Computed values

## NbNiCo2 (space group P4/mmm)
DFT-PBEsol results
remark: without LO-TO splitting
highest-frequency Γ mode without LO–TO splitting: 270 cm^-1

## ordered W₀.₅Mo₀.₅Te₂ (space group P6̄m2, no. 187)
rev-vdW-DF2 results
remark: without LO-TO splitting
highest-frequency Γ mode without LO–TO splitting: 283 cm^-1

## indium(II) telluride (InTe), two-dimensional (2D) nanosheet, in-plane εxx = εyy = -1%
DFT-PBE results
remark: without LO-TO splitting
highest-frequency Γ mode without LO–TO splitting: 198 cm^-1

## SnSi7 (space group P-43m), -1% biaxial strain in the (001) plane
DFT-PBE results
remark: without LO-TO splitting
highest-frequency Γ mode without LO–TO splitting: 478 cm^-1